{"formula": "gaseous WOCl⁻", "case": "triplet, anion of: chlorooxotungsten", "xc": "r2SCAN-D4//ωB97X-D3(BJ)", "remark": "the singlet is spin-contaminated, so the true gap is probably about twice this; a ground state's spin is unsure", "E(singlet) − E(triplet) [eV]": -0.07}
{"formula": "the gas-phase dissociative ionization e⁻ + GeMe3Cl → GeMe2Cl + CH3⁺ + 2 e⁻", "xc": "ωB97M-V//ωB97X-D3(BJ)", "remark": "not checked against measurements", "thermodynamic threshold (T = 0 K) [eV]": 13.14}
{"formula": "BaTiSe3", "sg": "P63/mmc", "case": "r2SCAN structure", "xc": "PBEsol + Boltzmann transport with a constant mean free path", "remark": "the same calculation in r2SCAN missed its lab check; without dispersion, so weakly bound layers or chains may lie too far apart; so anisotropic that a polycrystal's value can lie far from the mean", "ordinary RH (B ∥ a, B → 0, 295 K) [×10⁻¹⁰ m³/C]": 3.72, "weak-field ordinary Hall constant at 295 K for a c-axis field (positive if hole-like) [×10⁻¹⁰ m³/C]": 106, "direction-averaged initial slope dρ_H/dB of the ordinary Hall resistivity at 295 K (negative if electron-like) [×10⁻¹⁰ m³/C]": 37.7}
{"formula": "t-Hf0.5Zr0.5O2:La (P42/nmc) with 6.25% La on the cation sublattice and 1.56% charge-compensating V_O on the O sublattice", "case": "in-plane cell vectors of the polar phase's (111) plane scaled by -2% biaxial strain, own orientation of lowest energy, one special quasi-random Hf15Zr15La2O63 cell", "xc": "PBEsol", "remark": "the same calculation in r2SCAN+rVV10 missed its lab check; the tetragonal cell is distorted, and is tetragonal only on average", "average clamped static dielectric constant": 29.3, "clamped out-of-plane static dielectric constant, with the fourfold axis tilted about 55° from the normal": 27.7, "lowest principal static dielectric constant at constant strain": 20.3, "middle principal static relative permittivity at fixed strain": 30.8, "maximum principal static dielectric constant, strain-clamped": 36.7}